Simulation summary

As1 Ca2 N1 Zn1 (space group P4/mmm), substitutional Sn on the As site (SnAs), sublattice concentration 1/6; DFT (r2SCAN); electronic density of states near the Fermi level (within about 0.4 eV): 0.121 states/eV per atom
Cu2 Ga1 Ti3 (space group P4/mmm), substitutional Hg on the Ga site (HgGa), sublattice concentration 1/4; HISS; electronic density of states near the Fermi level (within about 0.4 eV): 0.740 states/eV per atom
Al3 C3 Gd1 (space group P6_3/mmc), neutral antisite C on the Al sublattice (CAl) (3-fold site), 42 atoms/cell; hybrid DFT (HSE06); electronic density of states near the Fermi level (within about 0.4 eV): 0.060 states/eV per atom; spin polarisation near the Fermi level: 39.37 %; total magnetization of the cell: 42.85 Bohr magnetons; largest atomic spin magnetic moment: 7.023 Bohr magnetons
Sc1 Zn2 Zr1 (space group Cmcm); DFT (PBEsol); heat of formation: -0.33 eV atom⁻¹
Au2 Pd1 Sn4 (space group C2/m); DFT (r2SCAN); minimum atomic pair distance r_min: 2.727 Å
Cd6 S2 Se3 Te1 (space group P31m); hybrid DFT (HSE06); heat of formation: -0.74 eV atom⁻¹
Mn1 V3 (space group Fm-3m); DFT (PBEsol); electronic density of states near the Fermi level (within about 0.2 eV): 1.005 states/eV per atom; ⟨vF⟩: 4.179 10⁵ m/s
Rh1 Si2 (space group Cmce), neutral Si-site vacancy (VSi) (4-fold site), 48 atoms/cell; DFT (PBEsol); electronic density of states near the Fermi level (within about 0.4 eV): 0.351 states/eV per atom
tantalum dihydride, thin film exposing the (111) face, ≈10 Å thick, H → Cl substitution at the outermost H sites; DFT (r2SCAN); calculated bandgap energy: 0.00 eV
Ir7 Zn1 (space group Fm-3m), neutral interstitial C atom (C_i), 32 atoms/cell; DFT (r2SCAN); largest displacement of a host atom: 0.089 Å
InAl3AsSb3 (space group P1), neutral As-on-Al antisite (site 1 of 3), 32-atom cell; AK13; calculated max. energy gap near EF: 0.679 eV; calculated highest occupied to lowest unoccupied eigenvalue gap: 0.679 eV
ordered Ge0.5625Si0.4375 (space group Cm), substitutional Al on the Ge site (AlGe) (site 8 of 9), sublattice concentration 1/18; hybrid DFT (HSE06); calculated max. energy gap near EF: 0.845 eV; calculated highest occupied to lowest unoccupied eigenvalue gap: 0.000 eV
In2Se (space group P63/mmc), (0001) surface, 11.3 Å film; DFT (r2SCAN); surface energy: 0.20 J/m²
Ag1 Au2 Pd3 Sn6(100) surface (space group C2/m), 19.8 Å thin film; HISS; electronic density of states near the Fermi level (within about 0.2 eV): 0.295 states/eV per atom
Cu1 Pd4 Sn1(010) surface (space group C2/m), 8.6 Å thin film; DFT (r2SCAN); E_vac − EF: 4.37 eV
Ag1 Ti4 Zn1, thin film exposing the (110) face, ≈8 Å thick, Ag → Cu substitution at the outermost Ag sites; DFT (PBEsol); magnetic moment per atom: 0.34 μB per atom
Co1 Fe2 Pt3(001) surface (space group P2/m), 13.0 Å thin film; hybrid DFT (HSE06); calculated bandgap energy: 0.00 eV
magnesium germanium nitride (space group I-42d), substitutional As on the N site (AsN), sublattice concentration 1/20; AM05 (remark: doubtful: it includes the strain energy of another functional's geometry); substitution energy E_sub: 2.80 eV
Ni4 Rh1(110) surface (space group I4/m), 4.0 Å thin film; DFT (r2SCAN); surface energy: 2.61 J/m²
Ni2 Se3 (space group R-3c), neutral Se-site vacancy (VSe), 30 atoms/cell; DFT (PBEsol); electronic density of states near the Fermi level (within about 0.4 eV): 0.622 states/eV per atom
Ca1 S2 Sc1 (space group R-3m), substitutional Mg on the Ca site (MgCa), sublattice concentration 1/7; DFT (PBEsol); substitution energy E_sub: 1.79 eV
Nb5Mo3 (space group P4/mmm), (110) surface, 9.1 Å film; DFT (PBEsol); E_vac − EF: 4.54 eV
Hf2ZrCr2N5 (space group R-3m), neutral N interstitial, 40-atom cell; hybrid DFT (HSE06); total magnetization of the cell: 21.94 Bohr magnetons; largest atomic spin magnetic moment: 2.571 Bohr magnetons
ordered CdS0.8Se0.2(100) surface (space group I-4), 13.9 Å thin film; HISS+SOC; E_vac − E_VBM: 6.77 eV